formula & space group & case & method & DOS within ~0.4 eV of E$_{F}$ [states/eV per atom] \\
\hline
Cd$_{2}$Au$_{2}$ScY & P4/mmm, no. 123 & 1/1 superlattice & OFR2 & 0.432 \\